Calculated properties

- HfCo2Sn (space group #221): r²SCAN spin polarization ratio near the Fermi energy 76.78 %, maximum site-projected spin moment 1.216 μ_B
- Nb2SnVS8 (space group #25): r²SCAN+D3(BJ) (remark: doubtful) spin polarization ratio near the Fermi energy -12.30 %
- Mn3Pt4Ni4 (space group Immm), -1.5% biaxial strain in the (001) plane: GGA-PBEsol (remark: not the ground state; doubtful: the cells may be in different spin or electronic states, so their differences needn't come from the stated change) spin polarization ratio near the Fermi energy 30.37 %
- V3S2Se4 (space group #156), in the unit cell of Mo3S2Se4: r²SCAN+D3(BJ) (remark: doubtful) spin polarization ratio near the Fermi energy -3.12 %